Simulation summary

IrBa2O4 (P4/mmm, tetragonal), Cl_{O} defect, 1-in-16 replacement by DFT (PBEsol) (remark: not the ground state; doubtful: the moment doesn't fit the electron count, so bands are partly filled on this k-mesh) -> density of states within about 0.4 eV of the Fermi level 0.432 states/eV per atom, spin polarisation near the Fermi level -14.01 %, net spin moment of the cell 10.4 μB, largest spin moment on one atom 1.184 μB
Hf3Te2 (I4/mmm, tetragonal), Ti_{Hf} defect (10-fold site), doped with 3.7% titanium by r2SCAN+D3(BJ) -> density of states within about 0.4 eV of the Fermi level 0.522 states/eV per atom
In3Au4Sb (Pmm2, orthorhombic), Hg_{Au} defect (next to 2 Au, 3 In and 4 Sb), doped with 6.25% mercury by r2SCAN+SOC -> density of states within about 0.4 eV of the Fermi level 0.321 states/eV per atom
La4Au3Ag (Pm) by v2-sregTM -> density of states within about 0.4 eV of the Fermi level 0.931 states/eV per atom
Ba2As (Fm-3m, cubic), Ba_{As} (q = 0) defect, supercell of 24 atoms by DFT-LDA -> density of states within about 0.4 eV of the Fermi level 0.879 states/eV per atom
AlV7 (R-3m, rhombohedral), Ga_{Al} defect, 1-in-4 replacement by vdW-DF3-opt1 -> density of states within about 0.4 eV of the Fermi level 1.324 states/eV per atom
PtCoFeMn (P4mm, tetragonal), Ni_{Mn} defect (next to 1 Co, 8 Fe and 5 Mn), doped with 16.7% nickel by DFT (r2SCAN) -> density of states within about 0.4 eV of the Fermi level 0.683 states/eV per atom, spin polarisation near the Fermi level -29.08 %, net spin moment of the cell 47.85 μB, largest spin moment on one atom 3.561 μB
ordered In0.5Ga0.5Sb (C222, orthorhombic), Sn_{In} defect (site 2 of 2), 1-in-9 replacement by r2SCAN+SOC (remark: doubtful: the cells may differ in a second way, such as a distortion that only some of them made, so their differences needn't come from the stated change) -> density of states within about 0.4 eV of the Fermi level 0.402 states/eV per atom
Pt3RhCa2 (R-3m, rhombohedral), Au_{Pt} defect, 1-in-12 replacement by SOGGA -> density of states within about 0.4 eV of the Fermi level 0.554 states/eV per atom
Cu2Te (Cmcm, orthorhombic), V_{Cu} (q = 0) defect (10-fold site), supercell of 36 atoms by BEEF-vdW -> density of states within about 0.4 eV of the Fermi level 0.417 states/eV per atom
Y8Ge5Te (I-4) by TM -> density of states within about 0.4 eV of the Fermi level 0.685 states/eV per atom
MoTaN (P4/nmm, tetragonal), Sb_{Ta} defect, 1-in-8 replacement by hybrid DFT (HSE06) -> density of states within about 0.4 eV of the Fermi level 0.204 states/eV per atom
Hf4BaS8 (R-3m, rhombohedral), V_{S} (q = 0) defect (site 1 of 2), supercell of 26 atoms by r2SCAN+SOC -> density of states within about 0.4 eV of the Fermi level 0.410 states/eV per atom
Ir4Ta3ZrSi4 (Pm, monoclinic) by r2SCAN+D3(BJ) -> density of states within about 0.4 eV of the Fermi level 0.377 states/eV per atom
RhIrMoW (Pmmm, orthorhombic), V_{Ir} (q = 0) defect, supercell of 32 atoms by DFT (PBEsol) -> density of states within about 0.4 eV of the Fermi level 0.659 states/eV per atom
Ni3Pt2 (Pm, monoclinic) by DFT (r2SCAN) -> density of states within about 0.4 eV of the Fermi level 0.877 states/eV per atom, spin polarisation near the Fermi level -55.80 %, largest spin moment on one atom 1.006 μB